| formula | space group | case | method | result |
|---|---|---|---|---|
| monoclinic Ag4 Sc1 Y1 | C2/m | under biaxial strain of +1% in the (010) plane | LDA | average volume per atom 18.7 A^3/atom |
| rhombohedral In1 Ni2 Y1 | R-3m | - | r2SCAN | basal-plane ρλ 8.211 10⁻¹⁶ Ω m²; ρλ product along [001] 17.90 10⁻¹⁶ Ω m² |
| monoclinic N2 Sb1 Se2 | C2/m | - | HSE12s | computed band gap 0.00 eV |
| Al6TeO12 | R-3 | - | HSE06 | Debye characteristic temperature from elastic data 821.1 K |